Crystal & Symmetry & System & Method & Remark & Result \\
\hline
Cd2Zn3Se5 & R3m, No. 160 & neutral selenium vacancy (VSe) (site 2 of 5), 40-site supercell, all Δμ = 0 relative to the elemental phases & PBEsol+D3 & doubtful: it includes the strain energy of another functional's geometry & formation energy 4.11 eV \\
PbFAt & P4/nmm, No. 129 & two-dimensional structure, layer count 2 & r²SCAN+rVV10 & - & ionization potential 6.19 eV \\
HZn2BO4 & P21 & Cu substituting for Zn (site 2 of 2), 1 in 8 & DFT-HSE06 & - & lattice constant a 5.787 Å; lattice constant b 4.930 Å; lattice constant c 7.058 Å; mean distance from the doped site to its 4 nearest neighbours 1.958 Å; change in volume per atom -0.754 % \\
Ni3In & P63/mmc & Na substituting for In, 1 in 6 & DFT-PBEsol & - & lattice constant a 5.276 Å; lattice constant c 4.154 Å; mean distance from the doped site to its 12 nearest neighbours 2.656 Å; change in volume per atom 0.129 % \\
Rb2PdF3Br & Amm2, No. 38 & neutral palladium vacancy (VPd), 28-site supercell, all Δμ = 0 relative to the elemental phases & r²SCAN+D3(BJ)-ATM & - & formation energy 3.13 eV \\
Y3Sc2InN6 & C2/m & Hf substituting for Y (site 1 of 2), 1 in 9 & SevenNet-l3i5+D3(BJ) (machine-learned potential) & - & substitution energy -0.99 eV \\
MnFe4 & R-3m, No. 166 & copper replacing manganese (CuMn), 1 in every 7 substituted & DFT-r2SCAN & doubtful: the cell isn't fully relaxed & density of states within about 0.4 eV of the Fermi level 0.874 states/eV per atom; spin polarisation near the Fermi level -45.35 %; net spin moment of the cell 93.84 μB; largest spin moment on one atom 3.227 μB \\
Fe3Co2NiGe3 & Amm2, No. 38 & - & DFT-r2SCAN & - & density of states within about 0.4 eV of the Fermi level 0.666 states/eV per atom; spin polarisation near the Fermi level -52.81 %; largest spin moment on one atom 2.772 μB \\
BaSrCu2Ge6 & Amm2, No. 38 & - & BEEF-vdW & - & computed band gap 0.00 eV \\
Nb4WAl & C2/m, No. 12 & - & r²SCAN-L & - & density of states within about 0.4 eV of the Fermi level 0.955 states/eV per atom \\
MgAg2AsS4 & I-4, No. 82 & cadmium replacing silver (CdAg) (site 2 of 2), 1 in every 8 substituted & DFT-PBEsol & - & substitution energy -0.92 eV \\
(100)-oriented W2Al5 surface & P4/mbm, No. 127 & thickness t = 18.2 Å & r²SCAN+D3(BJ)-ATM & - & surface energy 2.44 J/m² \\
Mg5RhAg & P4/mmm, No. 123 & palladium replacing rhodium (PdRh), 1 in every 4 substituted & optB86b-vdW & - & density of states within about 0.4 eV of the Fermi level 0.416 states/eV per atom \\
Hf3Ir5 & Pbam & - & DFT-r2SCAN & - & density of states within about 0.4 eV of the Fermi level 0.384 states/eV per atom \\
K4TlInCl6 & C2/m, No. 12 & - & MS0 & - & volume 32.1 Å³ per atom \\
MgCu2-type lanthanum dialuminide & - & neutral interstitial nitrogen (N_i), 24-atom simulation cell, Al-rich chemical potentials & BEEF-vdW & doubtful & formation energy -0.71 eV \\